LaCu2Ga3 (P6/mmm); DFT (r2SCAN); shear modulus 52.7 GPa; Young's modulus 134 GPa; Poisson ratio 0.27; density 7.61 g/cm³; hydrostatic bulk modulus 96.5 GPa; universal anisotropy index 0.21
Hg3TeS2 (Cc); r2SCAN+rVV10; shear modulus 12.9 GPa; Young's modulus 35.9 GPa; Poisson ratio 0.39; density 7.75 g/cm³; hydrostatic bulk modulus 53.5 GPa; universal anisotropy index 1.5
Th2Al7 (Pbam); DFT (r2SCAN); shear modulus 60.3 GPa; Young's modulus 148 GPa; Poisson ratio 0.22; density 5.83 g/cm³; hydrostatic bulk modulus 89.3 GPa; universal anisotropy index 0.08
Pd3Ge (Pm-3m); DFT (r2SCAN); shear modulus 55.2 GPa; Young's modulus 150 GPa; Poisson ratio 0.36; density 11 g/cm³; hydrostatic bulk modulus 178 GPa; universal anisotropy index 0.57
C9H10N2S (P-1); r2SCAN+rVV10; shear modulus 4.3 GPa; Young's modulus 11.8 GPa; Poisson ratio 0.36; density 1.48 g/cm³; hydrostatic bulk modulus 13.2 GPa; universal anisotropy index 10
Sc2Rh3Ir3 (Pmmm); DFT (r2SCAN); shear modulus 108 GPa; Young's modulus 280 GPa; Poisson ratio 0.30; density 13.6 g/cm³; hydrostatic bulk modulus 234 GPa; universal anisotropy index 0.93
Y2Pt3Si (R-3m); DFT (r2SCAN); shear modulus 78.1 GPa; Young's modulus 202 GPa; Poisson ratio 0.30; density 12.2 g/cm³; hydrostatic bulk modulus 165 GPa; universal anisotropy index 0.50
Bi10Se3 (R-3m); r2SCAN+rVV10; shear modulus 19.5 GPa; Young's modulus 49.7 GPa; Poisson ratio 0.28; density 9.05 g/cm³; hydrostatic bulk modulus 33.9 GPa; universal anisotropy index 2.2